First-principles data

Task: estimate the r²SCAN result for an In atom (bonded to 4 O; 3.81 Å from the defect) at interstitial H (charge +1; as a hydroxyl; nearest metals Ga at 2.4 Å, In at 2.7 Å, Zn at 2.9 Å, In at 2.9 Å and Zn at 3.2 Å) in low-density amorphous InGaZnO4 (4.75 g/cm³) (remark: such values missed their lab check, which had only other elements; a learned potential made the glass).
Answer: quadrupole coupling C_Q of ¹¹⁵In -335 MHz and field-gradient asymmetry η 0.60